Calculated properties

rhombohedral molybdenum disulphide, cerium-on-molybdenum substitution by r²SCAN+rVV10 → Bader charge on Ce for defect charge state q = -1 1.65 e, Bader charge on Ce for defect charge state q = -2 1.61 e